First-principles data

tetragonal Pt2Si, -2% [110] uniaxial strain
functional: r2SCAN
lattice constant a: 3.905 Å
lattice constant c: 6.026 Å
density: 15.12 g/cm³
mean distance to the nearest neighbour: 2.466 Å
shortest distance from Si to its first shell of neighbours: 2.466 Å
longest distance from Si to its first shell of neighbours: 2.466 Å
experiment: unstrained Pt2Si (tetragonal, I4/mmm): a = 3.933, c = 5.91 Å; unstrained Pt2Si (α, ZrH2 type, I4/mmm): density = 15.196 g/cm³ (at 34 at.% Si, X-ray density)